Be₂C in P6₃mc, #186, (101̄0) face by r²SCAN -> ionization potential 3.79 eV
cubic LaAlO3 in Pm-3m, (211) surface by r²SCAN -> ionization potential 6.50 eV